Simulation summary

In3Al3PAs5 (P3m1) / revTPSS (remark: doubtful: it includes the strain energy of another functional's geometry) / enthalpy of formation: -0.29 eV/atom
Al2CO (aluminum monoxycarbide) (P-4m2), +2% biaxial strain parallel to (001) / DFT (PBEsol) (remark: without LO-TO splitting) / ω_max(Γ): 784 cm⁻¹
Ba4PTe2I (I4/mmm) / DFT (PBEsol) / incompressibility: 30 GPa
ordered Sc3Al0.5Ga0.5Si2 (C2/m), +0.8% biaxial strain parallel to (001) / PET-OMAD-S (machine-learned potential) / lowest zone-center optical phonon frequency (negative if imaginary): 95.58 cm⁻¹